the gas-phase reaction BH2(OtBu) → BH2(OH) + Me2C=CH2 was studied in transition-state theory on r2SCAN-D4//PBE0-D3(BJ) (remark: not checked against measurements), where its log10 of the high-pressure rate constant in s⁻¹ (200 °C) equals -8.1, its log10 of the high-pressure rate constant in s⁻¹ (300 °C) equals -4.2 and its log10 of the high-pressure rate constant in s⁻¹ (400 °C) equals -1.4.
the gas-phase reaction Hf(OMe)3(OiPr) → Hf(OH)(OMe)3 + propene was studied in transition-state theory on ωB97M-V//PBE0-D3(BJ) (remark: not checked against measurements), where its log10 of the high-pressure rate constant in s⁻¹ (200 °C) equals -16.2, its log10 of the high-pressure rate constant in s⁻¹ (300 °C) equals -11.0 and its log10 of the high-pressure rate constant in s⁻¹ (400 °C) equals -7.3.
the gas-phase reaction TiCl3(NHEt) → TiHCl3 + HN=CHMe was studied in transition-state theory on PBE0-D3(BJ) (remark: not checked against measurements; the saddle lies below the separated products), where its log10 of the high-pressure rate constant in s⁻¹ (200 °C) equals -8.3, its log10 of the high-pressure rate constant in s⁻¹ (300 °C) equals -4.6 and its log10 of the high-pressure rate constant in s⁻¹ (400 °C) equals -1.9.
Within transition-state theory on ωB97M(2)//PBE0-D3(BJ), the gas-phase reaction ZrCp(NMe2)3 → ZrCpH(NMe2)2 + MeN=CH2 (remark: not checked against measurements) is found to have a log10 of the high-pressure rate constant in s⁻¹ (200 °C) of -8.1, a log10 of the high-pressure rate constant in s⁻¹ (300 °C) of -4.5 and a log10 of the high-pressure rate constant in s⁻¹ (400 °C) of -1.9.
Within transition-state theory on r2SCAN-D4//PBE0-D3(BJ), the gas-phase reaction InEtCl2 → InHCl2 + C2H4 (remark: not checked against measurements) is found to have a log10 of the high-pressure rate constant in s⁻¹ (200 °C) of -9.4, a log10 of the high-pressure rate constant in s⁻¹ (300 °C) of -5.5 and a log10 of the high-pressure rate constant in s⁻¹ (400 °C) of -2.8.
the gas-phase reaction TiCp2HMe → TiCp2 + CH4 was studied in transition-state theory on r2SCAN-D4//PBE0-D3(BJ) (remark: not checked against measurements; the products need a change of spin), where its log10 of the high-pressure rate constant in s⁻¹ (200 °C) equals 5.2, its log10 of the high-pressure rate constant in s⁻¹ (300 °C) equals 6.5 and its log10 of the high-pressure rate constant in s⁻¹ (400 °C) equals 7.5.
Within transition-state theory on ωB97M(2)//PBE0-D3(BJ), the gas-phase reaction ZnMe(iBu) → ZnHMe + Me2C=CH2 (remark: not checked against measurements) is found to have a log10 of the high-pressure rate constant in s⁻¹ (200 °C) of -7.1, a log10 of the high-pressure rate constant in s⁻¹ (300 °C) of -3.5 and a log10 of the high-pressure rate constant in s⁻¹ (400 °C) of -1.0.
Within transition-state theory on ωB97M(2)//PBE0-D3(BJ), the gas-phase reaction BiH3 → BiH + H2 (remark: not checked against measurements; the products need a change of spin) is found to have a log10 of the high-pressure rate constant in s⁻¹ (200 °C) of 1.7, a log10 of the high-pressure rate constant in s⁻¹ (300 °C) of 3.8 and a log10 of the high-pressure rate constant in s⁻¹ (400 °C) of 5.3.
the gas-phase reaction BH2(OiPr) → BH3 + Me2CO was studied in transition-state theory on CCSD(T)//PBE0-D3(BJ) (remark: not checked against measurements; the saddle lies below the separated products), where its log10 of the high-pressure rate constant in s⁻¹ (200 °C) equals -7.4, its log10 of the high-pressure rate constant in s⁻¹ (300 °C) equals -3.6 and its log10 of the high-pressure rate constant in s⁻¹ (400 °C) equals -1.0.
Within transition-state theory on ωB97M(2)//PBE0-D3(BJ), the gas-phase reaction P(OiPr)3 → PH(OiPr)2 + Me2CO (remark: not checked against measurements) is found to have a log10 of the high-pressure rate constant in s⁻¹ (200 °C) of -15.6, a log10 of the high-pressure rate constant in s⁻¹ (300 °C) of -10.5 and a log10 of the high-pressure rate constant in s⁻¹ (400 °C) of -7.0.
the gas-phase reaction Zr(NMe2)3(NEt2) → ZrH(NMe2)3 + EtN=CHMe was studied in transition-state theory on PBE0-D3(BJ) (remark: not checked against measurements; the saddle lies below the separated products), where its log10 of the high-pressure rate constant in s⁻¹ (200 °C) equals -5.2, its log10 of the high-pressure rate constant in s⁻¹ (300 °C) equals -2.0 and its log10 of the high-pressure rate constant in s⁻¹ (400 °C) equals 0.3.
the gas-phase reaction AsH2(OtBu) → AsH + tBuOH was studied in transition-state theory on CCSD(T)//PBE0-D3(BJ) (remark: not checked against measurements; the products need a change of spin), where its log10 of the high-pressure rate constant in s⁻¹ (200 °C) equals -9.1, its log10 of the high-pressure rate constant in s⁻¹ (300 °C) equals -5.1 and its log10 of the high-pressure rate constant in s⁻¹ (400 °C) equals -2.4.